Formula & Space group & Method & Gravimetric heat capacity (T = 300 K) [J g⁻¹ K⁻¹] \\
\hline
LaCu7O12 & Im-3 & r2SCAN meta-GGA & 0.499 \\